Computed values

Calculations on an N atom (in C5H16NSi2; bonded to H and 2 Si, and to Si of the surface; donating an H bond to N) of reacted SiMe3(NHSiMe3) (split into C5H16NSi2 (on N and Si) and CH3 (on Si)) on bare β-Si3N4(0001) (coverage 0.67 per nm²) with PBEsol ΔSCF on r²SCAN+rVV10 geometries (remark: its lab check passed, but had no case like this; the surface is metastable, as it has a lower form; other products may be lower) yield a N 1s core-level binding energy (CLBE, from the surface's pre-adsorption vacuum level, aligned to one measured peak) of 404.57 eV and a XPS chemical shift of N 1s from the substrate component of 1.75 eV. Calculations on a surface N atom (bonded to 3 Al, and to Al of the adsorbate; 0.1 Å above the adsorbate-free surface's top heavy atom) beside reacted AlMe2(OiPr) (split into C4H10AlO (on Al and N) and CH3 (on Al)) on clean AlN(10-10) (areal coverage of 0.59 per square nanometer) with HSE06 ΔSCF on r²SCAN+rVV10 geometries (remark: its lab check passed, but had no case like this; other products may be lower) yield a N 1s core-level binding energy (CLBE, from the surface's pre-adsorption vacuum level, aligned to one measured peak) of 401.58 eV and a XPS chemical shift of N 1s from the substrate component of 0.46 eV. With HSE06 ΔSCF on r²SCAN+rVV10 geometries, we obtain for an N atom (in C4H12NSi; bonded to 2 C and Si, and to Hf of the surface) of the adsorbed product of the step O-H* + SiH2(NEt2)2 → O-SiH2(NEt2)* + HNEt2 on hydroxylated m-HfO<sub>2</sub>(-111) surface with terminal OH, bridging OH and H<sub>2</sub>O coverages of 2.3, 2.3 and 2.3 nm⁻² (areal coverage of 0.76 per square nanometer) (remark: its lab check passed, but had no case like this; the product may have lower forms) a N 1s core-level binding energy (CLBE, from the surface's pre-adsorption vacuum level, aligned to one measured peak) of 403.61 eV.